| Formula | Symmetry | Case | Method | Remark | Result | expt. |
|---|---|---|---|---|---|---|
| PtGeTe(010) slab | Pca2<sub>1</sub> | film thickness 12.6 Å | DFT-PBEsol | - | surface energy 0.71 J m⁻² | - |
| Ta<sub>3</sub>Au(110) slab | P4/mmm | film thickness 7.1 Å | DFT-HSE06 | - | average DOS within approximately ±0.2 eV of the Fermi level 0.636 states/eV per atom | - |
| Mg<sub>2</sub>HfGeO<sub>6</sub> | R3 | - | evGW0@r²SCAN | - | computed band gap 6.83 eV | - |
| Ti4Hf2Ir4Co2AlGa3 | Fmm2 | - | DFT-HSE06 | doubtful: it relaxed to a cell whose proportions differ from the given one's by over 8% | ΔH<sub>f</sub> -0.65 eV/atom | - |
| BaSrAg<sub>2</sub>Zn<sub>2</sub> | P-3m1 | - | DFT-HSE06 | doubtful: it includes the strain energy of another functional's geometry | ΔH<sub>f</sub> -0.23 eV/atom | - |
| Ta<sub>3</sub>Nb<sub>5</sub>P<sub>8</sub> | P1 | neutral missing Nb atom (VNb) (site 1 of 3), 32 atoms per supercell, pure elements as reference | SCAN+rVV10 | doubtful: it includes the strain energy of another functional's geometry | energy of formation 4.91 eV | - |
| cubic titanium disulphide | - | - | DFT-PBEsol | - | G<sub>Hill</sub> 31.43 GPa; Hill Young's modulus E<sub>H</sub> 78.86 GPa; C11 83.69 GPa; C12 38.47 GPa; C44 39.19 GPa; Poisson's ratio ν<sub>H</sub> in the Hill approximation 0.255 | - |
| AgZn<sub>4</sub>(110) slab | Immm | film thickness 9.2 Å | DFT-PBEsol | - | average DOS within approximately ±0.2 eV of the Fermi level 0.298 states/eV per atom | - |
| Pt<sub>2</sub>ZnGa<sub>2</sub>(100) slab | P4/mbm | film thickness 13.9 Å | r²SCAN+SOC | doubtful: it includes the strain energy of another functional's geometry | surface energy 1.57 J m⁻² | - |
| Mo<sub>3</sub>Se<sub>4</sub> | R-3 | Te replacing Se (TeSe) (3-fold site), doped with 12.5% tellurium | vdW-DF2 | - | computed width of the largest electronic gap close to E<sub>F</sub> 1.008 eV; computed energy of the lowest unoccupied state relative to the highest occupied state 0.000 eV | undoped Mo3Se4 (Chevrel phase, R-3): band gap = 0 eV (a metal, no gap) |
| Ti<sub>2</sub>Ru<sub>6</sub>C | Fm-3m | - | MACE-MPA-0 (machine-learned potential) | - | Poisson's ratio ν<sub>H</sub> in the Hill approximation 0.364; longitudinal acoustic velocity (polycrystalline average) 6.099 km s⁻¹; polycrystalline transverse sound velocity 2.822 km s⁻¹; Debye temperature (elastic) 397.1 K | - |
| NiSn<sub>2</sub> | Fm-3m | neutral interstitial Sn (Sn<sub>i</sub>), 24-atom supercell | optB88-vdW | doubtful | average DOS within approximately ±0.4 eV of the Fermi level 0.511 states/eV per atom | - |